Computed values

| formula | space group | system | method | cubic anharmonic force as a percentage of the harmonic force at classical thermal displacements | four-phonon percentage of the total scattering rate of heat-carrying phonons | percentage contribution of tunneling to thermal conductivity |
|---|---|---|---|---|---|---|
| manganese aluminum germanide (MnAlGe) | Pnma, orthorhombic | at 300 K | r2SCAN | 19 | 6 | 7 |
| Ir$_{2}$P$_{2}$Sr | P3$_{2}$21, trigonal | at 600 K | r2SCAN | 23 | 6 | 5 |
| GdGeKS$_{4}$ | P2$_{1}$, monoclinic | at 600 K | r2SCAN+rVV10 | 26 | 19 | 29 |
| O$_{6}$PtTeZn | P$\bar{3}$1c, trigonal | at 600 K | r2SCAN | 17 | 15 | 9 |
| AsO$_{4}$Ru | I4$_{1}$md, tetragonal | at 300 K | r2SCAN | 12 | 8 | 3 |
| Ba$_{2}$Mn$_{2}$OSb$_{2}$ | P6$_{3}$/mmc, hexagonal | at 600 K | r2SCAN+rVV10 | 28 | 14 | 6 |
| calcium nitride bromide (Ca$_{2}$NBr) | R$\bar{3}$m, rhombohedral | at 300 K | r2SCAN | 15 | 8 | 3 |
| CuIP$_{4}$Se$_{4}$ | Cmce, orthorhombic | at 300 K | r2SCAN+rVV10 | 16 | 14 | 14 |
| CuMnS$_{4}$V | Imma, orthorhombic | at 300 K | r2SCAN | 20 | 6 | 4 |
| Gd2Si2O7 | P21/c | at 300 K | r2SCAN | 13 | 6 | 15 |
| Ba2NiUO6 | Fm-3m | at 600 K | r2SCAN+U | 19 | 20 | 21 |
| MgMnSi2O6 | C2/c | at 600 K | r2SCAN+U | 19 | 19 | 34 |
| zinc aluminum selenide (ZnAl$_{2}$Se$_{4}$) | Fd$\bar{3}$m, cubic | at 600 K | r2SCAN | 24 | 10 | 11 |
| calcium zirconium sulfide (CaZrS$_{3}$) | Pnma, orthorhombic | at 300 K | r2SCAN | 17 | 8 | 12 |
| VSb2O5 | Pnma | at 300 K | r2SCAN+U | 15 | 17 | 10 |
| Ca$_{2}$Li$_{4}$MgN$_{6}$Si$_{2}$ | C2/m, monoclinic | at 300 K | r2SCAN | 15 | 7 | 7 |